Computed values

## Mg2Cu3S4Te (R3m, no. 160), [0001] axis strained uniaxially by +3%
HSE06 results
mean atomic volume: 21.4 Å³/atom

## AlGeTe2 (R-3m)
optB86b-vdW results
mean atomic volume: 25.7 Å³/atom

## BeZnS2 (I-42d, no. 122)
PBEsol results
mean atomic volume: 16.5 Å³/atom

## Sc2AgGa3 (Pmm2, no. 25), at 12 GPa
PET-OMat-S (machine-learned potential) results
mean atomic volume: 16.4 Å³/atom

## K3H2F (Immm, no. 71), at 1.5 GPa
HSEsol+SOC results
mean atomic volume: 19.2 Å³/atom

## Ba2ZrSnO6 (Fm-3m, no. 225), at 2 GPa
PBEsol results
mean atomic volume: 14.2 Å³/atom

## LaAg2Al2 (I4/mmm, no. 139), biaxial ε∥ = -1.5%, (110) plane
r2SCAN results
mean atomic volume: 21.2 Å³/atom

## Sn3SiGe4 (Pmm2), at 1.5 GPa
r2SCAN results
mean atomic volume: 26.2 Å³/atom

## Sr2Co6Al3Ga (P-6m2)
PBEsol results
mean atomic volume: 15.2 Å³/atom

## AuInSb2 (Pmm2, no. 25)
HSE06 results
remark: doubtful: it relaxed to a cell whose proportions differ from the given one's by over 8%
mean atomic volume: 24.1 Å³/atom

## Bi3SbTe6 (Cm, no. 8)
rVV10 results
mean atomic volume: 36.4 Å³/atom

## TaRuPtNi (Pmmm)
r2SCAN results
mean atomic volume: 14.0 Å³/atom

## Si3Te4 (R-3m, no. 166)
r2SCAN+rVV10 results
mean atomic volume: 25.6 Å³/atom

## Zr4RuPd (P4/mmm, no. 123)
PBEsol results
mean atomic volume: 18.9 Å³/atom

## Hf2ZrRh (P4/mmm, no. 123), [110] axis strained uniaxially by -1.6%
PBEsol results
mean atomic volume: 19.1 Å³/atom

## PbClBr (P4/nmm)
LDA results
mean atomic volume: 28.7 Å³/atom